DFT results

Q: What does HSE give for CaHfO3 (space group R3c)?
A: The calculated least direct gap is 6.41 eV.

Task: estimate the GGA-PBEsol result for tetragonal BaTe$_2$ (space group I4/mmm, No. 139).
Answer: magnetic moment 0.00 μB per atom

Task: estimate the r²SCANh result for triclinic CsMg$_6$Al$_5$Te$_{14}$ (space group P1, No. 1).
Answer: calculated least direct gap 3.26 eV and density 4.11 g/cm³

Q: What does r²SCAN, for the best-conducting or the mean polarisation give for monoclinic Lu$_6$SeS$_4$ (space group C2/m, No. 12) (remark: above a zero of ε1 at 0.75 eV that is too damped to count)?
A: The energy of the lowest plasmon for the best-conducting or the mean polarisation is 18.45 eV.

Q: What does derived from AMSET without the carriers' screening of phonons (r²SCAN's bands fitted to HSE06's, with spin-orbit coupling), and from the phonons' Boltzmann equation (r²SCAN+U) give for orthorhombic CsCuO (space group Cmcm, No. 63) (temperature: 300)?
A: The peak figure of merit with holes at 300 K for the calculated lattice is 0.05.

Task: estimate the r²SCAN result for cubic TiFeIrAl (space group F$\bar{4}$3m, No. 216) (temperature: 300, carriers: electrons, doping: 19).
Answer: longitudinal modulus, as AMSET was given it 424 GPa

Q: What does r²SCAN give for monoclinic AgAl$_2$Si$_2$As$_5$ (space group P2$_1$, No. 4)?
A: The volume is 22.4 Å³ per atom.

Task: estimate the r²SCAN result for titanite-type CaAlSiO$_4$F.
Answer: density 3.44 g/cm³, energy above competing phases -1 meV/atom and cohesive energy 6.26 eV/atom

Task: estimate the r²SCAN result for rhombohedral GaAlTe$_2$ (space group R3m, No. 160).
Answer: electronic permittivity by r2SCAN 7.78

Task: estimate the Boltzmann transport at a constant relaxation time (r²SCAN's bands fitted to HSE06's, with spin-orbit coupling) result for rhombohedral Li$_3$Ti$_8$Co$_3$Ni$_6$Sn$_8$ (space group R3m, No. 160) (temperature: 600, bands: hse06, doping: 21).
Answer: Seebeck coefficient with 10²¹ electrons per cm³ at 600 K from the bands alone -160 μV/K, conductivity mass with 10²¹ electrons per cm³ at 600 K 1.83 mₑ, complexity factor with 10²¹ electrons per cm³ at 600 K 2.5, peak power factor with electrons at 600 K for 10 fs 39.6 μW/(cm K²), peak power factor with electrons at 600 K for 10 fs along the best axis 50.3 μW/(cm K²) and ratio of the best axis's peak power factor with electrons at 600 K to the worst axis's at that doping 1.5

Task: estimate the r²SCAN result for tetragonal LiTiO$_2$ (space group I4$_1$/amd, No. 141).
Answer: ratio of the second-greatest to the greatest of the three principal plasma energies 0.90, share of sunlight that a flat surface absorbs 45 %, transmittance of daylight through a film 10 nm thick 78 %, plasmonic quality −ε1/ε2 at 633 nm 0.79, reflectance at 633 nm 68 % and mean ε2 of the transitions between bands from 800 to 2500 nm 20.3

Q: What does HSE give for tetragonal Zn$_2$AsI (space group I$\bar{4}$2d, No. 122)?
A: The calculated band gap is 2.24 eV.

Task: estimate the a photodiode's simulation (drift-diffusion from r²SCAN and HSE06, with an input set by hand) result for beta′-MoO$_3$ (space group P2$_1$/c, No. 14) (wavelength: 355, thickness: 2000, diameter: 50, bias: 3, gap: HSE06, bands: semilocal, permittivity: 178) (remark: with an input set by hand).
Answer: photodiode bandwidth 1.35 GHz, quantum efficiency at 355 nm 100 %, bandwidth-efficiency product 1.35 GHz and saturation current density 1240.4 A/cm²

Q: What does r²SCAN give for rhombohedral Ba$_7$HfTi$_6$O$_{21}$ (space group R3, No. 146)?
A: The shear modulus is 64 GPa and the Young's modulus is 164 GPa.

Q: What does r²SCAN give for the (101) surface of Fe3Co2Ir3 (space group P4/mmm)?
A: The surface energy is 2.82 J/m².

Task: estimate the r²SCAN result for triclinic CaMg$_3$Al$_2$Te$_7$ (space group P1, No. 1).
Answer: volume 35.0 Å³ per atom

Task: estimate the HSE result for monoclinic PbS$_3$ (space group P2$_1$/m, No. 11).
Answer: calculated band gap 0.44 eV

Q: What does LDA give for CsGaP2 (space group P-421m)?
A: The volume is 26.7 Å³ per atom.

Q: What does a model fitted to full electron-phonon transport (PBEsol, on bands fitted to HSE06's) give for trigonal CdZnSe$_2$ (space group P3m1, No. 156) (carriers: electrons)?
A: The best power factor with electrons, as a mean over directions, by a model fitted to full matrix elements is 5.9 μW/(cm K²).

Q: What does r²SCAN+U give for tetragonal Zn$_4$MnO$_5$ (space group I$\bar{4}$m2, No. 119)?
A: The bulk modulus is 143 GPa.

Task: estimate the r²SCAN+rVV10 result for the orthorhombic BPH$_6$ (210) surface (space group Pmn2$_1$, No. 31).
Answer: surface energy 0.12 J/m²

Task: estimate the HSE result for tetragonal AgAlGe$_2$P$_4$ (space group I$\bar{4}$2m, No. 121).
Answer: formation energy -0.17 eV per atom

Q: What does r²SCAN+rVV10 give for monoclinic Bi$_2$In$_4$S$_9$ (space group P2$_1$/m, No. 11)?
A: The shear modulus is 22 GPa and the Young's modulus is 55 GPa.

Q: What does r²SCAN+rVV10 give for trigonal Sc$_3$As$_2$Te (space group P$\bar{3}$m1, No. 164)?
A: The volume is 21.9 Å³ per atom.